Calculated properties

We ran r2SCAN with HSE06 band edges on the point defect V_O in α-trilithium borate (site 4e at 0.47 0.14 0.4, in the growth that favours it most) and found that its ΔE_f(q = +2) with the Fermi energy at the VBM is -4.59 eV, its ΔE_f(q = +1) with the Fermi energy at the VBM is -1.81 eV, its ΔE_f(q = 0) with the Fermi energy at the VBM is 1.61 eV, its ΔE_f(q = -1) with the Fermi energy at the VBM is 8.23 eV and its ΔE_f(q = -2) with the Fermi energy at the VBM is 15.14 eV.